Computed values

Sc₂CrAuC (space group #65), up-up-down spin configuration by DFT-PBEsol → N(E) within ~0.4 eV of EF 0.711 states/eV per atom, spin polarization around the Fermi energy -3.04 %, largest local magnetic moment (spin contribution) 1.273 μB, ΔE relative to the FM-initialised state 15.06 meV per Cr atom
Mg2HgZnS4 (space group I-42m), +0.75% shear strain between [100] and [001] by DFT-HSE06 → theoretical bandgap energy 2.8 eV
MnPdNi (space group #12) by GAM → net magnetization 1.6 μB per atom
La₂AsBi (space group #227) by DFT-r2SCAN → enthalpy of formation -1.6 eV per atom
Ta₃W₂ (space group #139) by DFT-HSE06 → elastic stiffness constant C33 340.1 GPa, elastic stiffness constant C44 38.65 GPa, Hill-averaged Poisson ratio 0.408, longitudinal acoustic velocity (polycrystalline average) 4.151 km s⁻¹, vt (polycrystal) 1.633 km s⁻¹, Debye temperature (elastic) 214.0 K [measured: Ta0.60W0.40 (alloy, A2 (bcc), Im-3m): Debye temperature 291 K (calorimetric, low-temperature limit)]
TiIr2Ga (space group I4/mmm) by DFT-r2SCAN → N(E) within ~0.2 eV of EF 0.239 states/eV per atom, mean Fermi velocity ⟨vF⟩ 7.697 10⁵ m/s
SrCaCo4Al4N8 (space group P1) by SevenNet-0 (machine-learned potential) → B0 114 GPa
C₈O₄S₂ (space group #58) by r2SCAN+D4 → total (electronic + ionic) dielectric constant 5